{"formula": "bcc chromium", "xc": "HSE", "D(E) averaged from about 0.2 eV below to about 0.2 eV above E_F [states/eV per atom]": 0.423, "mean Fermi velocity ⟨v_F⟩ [10⁵ m/s]": 7.432}
{"formula": "Ta₂NbRu", "sg": "Fm-3m", "xc": "r²SCAN", "D(E) averaged from about 0.2 eV below to about 0.2 eV above E_F [states/eV per atom]": 0.618, "mean Fermi velocity ⟨v_F⟩ [10⁵ m/s]": 5.075}
{"formula": "NbAu2Ag", "sg": "R3m", "xc": "HSE", "D(E) averaged from about 0.2 eV below to about 0.2 eV above E_F [states/eV per atom]": 0.421, "mean Fermi velocity ⟨v_F⟩ [10⁵ m/s]": 7.059}
{"formula": "Ir (iridium)", "sg": "R-3m", "xc": "r²SCAN", "D(E) averaged from about 0.2 eV below to about 0.2 eV above E_F [states/eV per atom]": 1.008, "mean Fermi velocity ⟨v_F⟩ [10⁵ m/s]": 5.641}
{"formula": "YHf4Ru5", "sg": "P4/mmm", "case": "(110) surface, 9.1 Å film", "xc": "HSE", "D(E) averaged from about 0.2 eV below to about 0.2 eV above E_F [states/eV per atom]": 0.509}
{"formula": "Sc2Ge", "sg": "P4/nmm", "case": "(001) surface, 22.3 Å film", "xc": "HSE03", "D(E) averaged from about 0.2 eV below to about 0.2 eV above E_F [states/eV per atom]": 0.374}
{"formula": "Mg₂BiN(11-20) surface", "sg": "R-3m", "case": "d_slab = 4.9 Å", "xc": "r²SCAN", "remark": "doubtful", "D(E) averaged from about 0.2 eV below to about 0.2 eV above E_F [states/eV per atom]": 0.313}
{"formula": "MoPd₄", "sg": "R-3m", "xc": "HSE", "D(E) averaged from about 0.2 eV below to about 0.2 eV above E_F [states/eV per atom]": 0.825}